Computed values

1. interstitial N at the (112)[1-10] symmetric tilt grain boundary in C11b MoSi2, 1.22 solute atoms per nm²: GGA-PBEsol (remark: not checked against measurements) E_seg (best site, relative to the matching site in bulk MoSi2, negative if bound) -1.23 eV